Within r²SCAN+rVV10, triclinic CrNbRuSe6 (P1) (remark: the magnetic order is undecided) is found to have a net magnetic moment μ of 0.00 Bohr magnetons per atom.

Within DFT-r2SCAN, triclinic N2PtS2Sr3 (P1) is found to have a net magnetic moment μ of 0.00 Bohr magnetons per atom.